{"compound": "Fe", "space_group": "Im-3m, cubic", "system": "N_i migration, FM, p(NH3) = p(H2) = 1 bar, dilute limit assumed, compound formation neglected", "method": "PBEsol + harmonic transition-state theory on rescaled RPBE geometries and vibrations", "remark": "the same calculation in RPBE missed its lab check on diffusivities", "log10 P (permeability in atoms/m/s, T = 100 °C)": 2.9, "log10 P (permeability in atoms/m/s, T = 400 °C)": 12.2, "log10 P (permeability in atoms/m/s, T = 800 °C)": 16.7}